orthorhombic PtSi₂ (Pnnm)
functional: MACE-MPA-0 (machine-learned potential)
volume: 16.4 Å³/atom